crystal	symmetry	system	theory	calculated Eg [eV]
Ta3VRh2	Fmm2, No. 42	-	HSE06	0.00
W2Zr3N5	P-6m2, No. 187	-	WC	0.00
Hg2SnSiAs4	Fmm2, No. 42	-	PBEsol	0.00
Ag5Se2Cl	C2/m, No. 12	+2.4% biaxial strain parallel to (001)	HSE06	1.39